DFT results

Formula	Symmetry	System	Theory	Remark	Result
Rb2Tl12Te7	P-3	-	Boltzmann equation in r2SCAN	-	mean relative spectral width of the phonon modes at 300 K from Boltzmann transport theory at the r²SCAN level 8.97 %
tetragonal AgAcOS	No. 129	-	Boltzmann equation in r2SCAN	-	mean relative spectral width of the phonon modes at 300 K from Boltzmann transport theory at the r²SCAN level 9.45 %
LaAgOS	P4/nmm	-	Boltzmann equation in r2SCAN	-	mean relative spectral width of the phonon modes at 300 K from Boltzmann transport theory at the r²SCAN level 13.03 %
monoclinic cobalt diantimonide	No. 14	temperature: 300	Boltzmann equation in r2SCAN+rVV10	-	mean relative spectral width of the phonon modes at 300 K from Boltzmann transport theory at the r²SCAN level 0.48 %; coherence fraction κC/(κP + κC) at 300 K from r2SCAN BTE calculations 0.88 %
PbBi2S4	Pnma	-	Boltzmann equation in r2SCAN+rVV10	-	mean relative spectral width of the phonon modes at 300 K from Boltzmann transport theory at the r²SCAN level 8.10 %
SrH2Cl4	Fdd2	temperature: 300	Boltzmann equation in r2SCAN	-	mean relative spectral width of the phonon modes at 300 K from Boltzmann transport theory at the r²SCAN level 15.18 %
cubic MnCu4Se4	No. 215	temperature: 300	Boltzmann equation in r2SCAN	-	mean relative spectral width of the phonon modes at 300 K from Boltzmann transport theory at the r²SCAN level 3.27 %; coherence fraction κC/(κP + κC) at 300 K from r2SCAN BTE calculations 3.35 %
monoclinic GeSeS	No. 14	-	Boltzmann equation in r2SCAN+rVV10	relaxed again to an a axis 11% shorter than its try's	mean relative spectral width of the phonon modes at 300 K from Boltzmann transport theory at the r²SCAN level 1.05 %
zinc-blende CuCl	F-43m	-	Boltzmann equation in r2SCAN	-	mean relative spectral width of the phonon modes at 300 K from Boltzmann transport theory at the r²SCAN level 41.81 %
chalcopyrite InAuTe2	-	-	Boltzmann equation in r2SCAN	-	mean relative spectral width of the phonon modes at 300 K from Boltzmann transport theory at the r²SCAN level 9.56 %
tetragonal Fe2ZnPb3Ag6S12	No. 82	-	Boltzmann equation in r2SCAN	-	mean relative spectral width of the phonon modes at 300 K from Boltzmann transport theory at the r²SCAN level 4.92 %
tetragonal K2Cs2OI2	No. 139	-	Boltzmann equation in r2SCAN	-	mean relative spectral width of the phonon modes at 300 K from Boltzmann transport theory at the r²SCAN level 8.33 %
MnCo5Ga4	P4/mmm	temperature: 300	Boltzmann equation in r2SCAN	-	mean relative spectral width of the phonon modes at 300 K from Boltzmann transport theory at the r²SCAN level 0.63 %; coherence fraction κC/(κP + κC) at 300 K from r2SCAN BTE calculations 3.54 %
trigonal HfFeI6	No. 163	-	Boltzmann equation in r2SCAN+rVV10	-	mean relative spectral width of the phonon modes at 300 K from Boltzmann transport theory at the r²SCAN level 14.12 %
triclinic Tl2SiSe3	No. 2	-	Boltzmann equation in r2SCAN+rVV10	-	mean relative spectral width of the phonon modes at 300 K from Boltzmann transport theory at the r²SCAN level 8.53 %
orthorhombic In6Ba5O14	No. 36	-	Boltzmann equation in r2SCAN	-	mean relative spectral width of the phonon modes at 300 K from Boltzmann transport theory at the r²SCAN level 8.64 %
triclinic Tl3SiTe3	No. 2	-	Boltzmann equation in r2SCAN	-	mean relative spectral width of the phonon modes at 300 K from Boltzmann transport theory at the r²SCAN level 10.20 %
rhombohedral Gd3EuS4	No. 166	temperature: 300	Boltzmann equation in r2SCAN	-	mean relative spectral width of the phonon modes at 300 K from Boltzmann transport theory at the r²SCAN level 0.39 %; coherence fraction κC/(κP + κC) at 300 K from r2SCAN BTE calculations 0.24 %
tetragonal MnCd3Te4	No. 121	temperature: 300, grain: 50	Boltzmann equation in r2SCAN	-	mean relative spectral width of the phonon modes at 300 K from Boltzmann transport theory at the r²SCAN level 1.95 %; coherence fraction κC/(κP + κC) at 300 K from r2SCAN BTE calculations 1.94 %
triclinic Bi(N3)3 (bismuth(III) azide)	No. 2	-	Boltzmann equation in r2SCAN+rVV10	-	mean relative spectral width of the phonon modes at 300 K from Boltzmann transport theory at the r²SCAN level 17.94 %
orthorhombic AuKSe	No. 63	-	Boltzmann equation in r2SCAN	-	mean relative spectral width of the phonon modes at 300 K from Boltzmann transport theory at the r²SCAN level 8.10 %
rhombohedral ordered Hg0.8Zn0.2Te	No. 160	-	Boltzmann equation in r2SCAN+rVV10	-	mean relative spectral width of the phonon modes at 300 K from Boltzmann transport theory at the r²SCAN level 9.46 %
tetragonal Tl2CdGePo4	No. 121	-	Boltzmann equation in r2SCAN+rVV10	-	mean relative spectral width of the phonon modes at 300 K from Boltzmann transport theory at the r²SCAN level 8.10 %
monoclinic ZnSeO3·H2O	No. 14	-	Boltzmann equation in r2SCAN+rVV10	-	mean relative spectral width of the phonon modes at 300 K from Boltzmann transport theory at the r²SCAN level 12.45 %